{"formula": "o-HfO2", "sg": "Pca2_1, #29", "case": "W_Hf, charge -3, spin 1/2, about C1 symmetry, nucleus: Hf with 7 O at 2.03 to 2.28 Å, 3.04 Å from the atom with the most spin", "xc": "PBEsol on HSE06 geometries", "remark": "hardly checked against measurements for such a metal; the electron may be partly the host's own; the isotropic part lacks core polarization", "isotropic ¹⁷⁷Hf hyperfine coupling a [MHz]": -7.28, "axial ¹⁷⁷Hf hyperfine coupling b (A∥ = a + 2b) [MHz]": 1.05}